DFT results

[ωB97X-D3(BJ)] the gas-phase ligand exchange AlH(CH3)2 + Al(N(CH3)2)3 → AlH(N(CH3)2)(CH3) + Al(N(CH3)2)2(CH3): Al–C interatomic distance for the bond that reacts in the first reactant = 1.95 Å, Mayer bond order of the first reactant's reacting aluminum–carbon bond = 1.06, Hirshfeld atomic charge on aluminum in reactant 1 = 0.55 e, Al–N interatomic distance for the bond undergoing reaction in the second reactant = 1.78 Å, Al-N Mayer BO (reacting bond, reactant 2) = 1.11, Al Hirshfeld charge (reactant 2) = 0.58 e